## Al5Sb4Bi in R3m, rhombohedral
PBE0 results
theoretical band-gap energy: 1.94 eV

## Mo4Se5Te3 in P3m1, trigonal
optB86b-vdW results
theoretical band-gap energy: 0.26 eV

## ZnCdCuO3 in P4mm
HSE03 results
theoretical band-gap energy: 0.00 eV

## HfWN in Cm, monoclinic
WC results
theoretical band-gap energy: 0.00 eV